DFT results

Crystal  Symmetry  Case  Theory  Average volume per atom [A^3/atom]
ordered GaP<sub>0.5</sub>As<sub>0.5</sub>  P3m1, No. 156  P = 1.5 GPa  GFN1-xTB (tight binding)  22.7